When an isolated sheet of Pb3BiSb5Te12 is calculated with DFT-r2SCAN, the VBM depth below vacuum is 5.3 eV.

We ran DFT-r2SCAN on scheelite-type HfGeO4 (remark: doubtful: it includes the strain energy of another functional's geometry) and found that its formation enthalpy is -2.8 eV/atom.

We ran DFT-r2SCAN on cubic CoZrF6 (remark: doubtful: the cells may be in different spin or electronic states, so their differences needn't come from the stated change) and found that its DOS near E_F (about ±0.4 eV) is 0.516 states/eV per atom.

We ran DFT-PBEsol on the (100) surface of TiMoC (I-4m2) (6.3 Å film) and found that its surface energy γ is 2.4 J m⁻².

We ran DFT-PBEsol on an AsP(11-20) slab (R3m) (10.9 Å film) and found that its work function Φ is 4.5 eV.

When an isolated sheet of WMoS3O is calculated with TPSS (remark: doubtful: it includes the strain energy of another functional's geometry), the E_mix (reference: WMoO4 and WMoS4 sheets of the same type) is 43.52 meV per atom.

We ran DFT-PBE on a N-on-O substitution (NO) in iridium oxide IrO2 (P4_2/mnm) (1 in 16) and found that its DOS near E_F (about ±0.4 eV) is 0.464 states/eV per atom.

When a neutral Zr-site vacancy (VZr) in hafnium zirconium oxide HfZrO4 (I4_1/a) (24-atom cell, from the pure elements) is calculated with DFT-PBE, the E_f is 15.8 eV.

When the (0001) facet of tantalum germanide TaGe2 (P6_222) (6.7 Å film) is calculated with DFT-PBEsol, the average nearest-neighbor distance is 2.653 Å, the film thickness (nucleus to nucleus) is 4.805 Å and the smallest interatomic separation is 2.568 Å.

We ran DFT-PBEsol on the (111) facet of Ag-Pt compound Ag3Pt (Pm-3m) (9.3 Å film) and found that its theoretical energy gap is 0.0 eV.

When a Ge-on-Al substitution (GeAl) (next to 2 As and 2 P) in Al4P3As (P-4m2) (under +1.5% of biaxial strain in the (001) plane, 25% Ge) is calculated with DFT-PBE, the a is 3.993 Å, the unit-cell edge length c is 11.01 Å, the mean dopant–neighbour distance over the 4 closest atoms is 2.456 Å and the ΔV_atom/V_atom is 0.413 %.

When Al3NAs2 (I-4m2) is calculated with DFT-PBEsol, the theoretical E_gap (HOMO-LUMO) is 0.129 eV.

When Sr2TiZrO6 (P4/mcc) is calculated with DFT-PBEsol, the mass density is 5.325 g cm⁻³, the average nearest-neighbor distance is 2.106 Å, the a is 5.605 Å, the unit-cell edge length c is 8.144 Å and the mean nearest-neighbour (NN) distance of titanium for a coordination number of 6 is 1.980 Å.

We ran DFT-r2SCAN on Sc4In4AlGaN10 (Pm) and found that its formation enthalpy is -0.9 eV/atom.

When Lu2Sc2AsP3 (I4/mmm) is calculated with DFT-PBE, the formation enthalpy is -1.5 eV/atom.

When WMoS2Se2 (Pm) is calculated with PBE+D3(BJ), the a is 5.563 Å, the length of lattice vector b is 3.215 Å, the unit-cell edge length c is 12.45 Å, the mass density is 7.487 g cm⁻³, the average nearest-neighbor distance is 2.443 Å and the conventional unit-cell parameter β is 90.01 °.

We ran DFT-HSE06 on a sheet of Hf4PtS8TeSe and found that its electron affinity (EA) is 4.8 eV.

We ran DFT-PBEsol on the (100) facet of copper titanium germanide CuTiGe (Cmcm) (5.6 Å film) and found that its work function Φ is 4.0 eV.

When the (110) surface of CsSc3Au2Te6 (C2/m) (12.0 Å film) is calculated with DFT (LDA), the electron affinity (EA) is 4.4 eV.

When the (11-20) facet of Ni-Al compound NiAl2 (P-3m1) (5.6 Å film) is calculated with PET-OMat-S (machine-learned potential), the surface energy γ is 1.4 J m⁻².

When a neutral Sr-site vacancy (VSr) in strontium hafnium oxide SrHfO3 (Pnma) (40-atom cell) is calculated with DFT-r2SCAN, the net magnetic moment of the simulation cell (spin only) is 2 μ_B and the maximum site-projected spin moment is 0.186 μ_B.

When a neutral O-site vacancy (VO) in delafossite LaCuO2 (R-3m) (32-atom cell) is calculated with DFT-PBE, the average nearest-neighbor outward relaxation at the defect site is -0.267 Å and the maximum atomic displacement in the host lattice is 0.267 Å.

We ran DFT (LDA) on an isolated sheet of Pt2SSe2Te (P3m1) (3 layers) (remark: doubtful) and found that its work function Φ is 4.8 eV.

We ran PBE+D3(BJ) on an isolated sheet of scandium niobium sulfide ScNbS4 (P2/m) (1 layer) and found that its formation enthalpy is -1.3 eV/atom.

When a neutral Li-on-Zn antisite in Li4Zn4As3P (P-43m) (24-atom cell, from the pure elements) is calculated with DFT-PBEsol, the E_f is -0.2 eV.

When the (110) surface of L10 NiFe (P4/mmm) (10.5 Å film) is calculated with DFT-PBE, the net spin moment is 1.7 μB/atom.

We ran HSE06@PBE on an α-Ga2O3(0001) slab (R-3c) (9.0 Å film) and found that its electron affinity (EA) is 3.5 eV. Measurements on Ga2O3 (C2/m) find an electron affinity of 4 eV (approximate).

We ran RPBE on a HfTiGe2Si2(100) slab (C2) (8.8 Å film) (remark: doubtful: it includes the strain energy of another functional's geometry) and found that its surface energy γ is 1.4 J m⁻².

We ran optB88-vdW on the (111) facet of gray tin (Sn) (7.6 Å film, hydrogen-capped) and found that its DOS near E_F (about ±0.2 eV) is 0.043 states/eV per atom and its excess energy per unit surface area vs. the bulk and free H2 molecules is 0.434 J m⁻².

We ran DFT-r2SCAN on the tantalum niobium nitride Ta5NbN6 (Pm) and found that its a is 5.208 Å, its length of lattice vector b is 2.909 Å and its unit-cell edge length c is 9.020 Å.

We ran DFT-PBE on the silver indium gallium selenide Ag2InGaSe4 (I-4) and found that its formation enthalpy is -0.4 eV/atom.

We ran PET-OMAD-S+D3(BJ) (machine-learned potential) on Ga2AlPAs2 (P3m1) and found that its formation enthalpy is -0.3 eV/atom.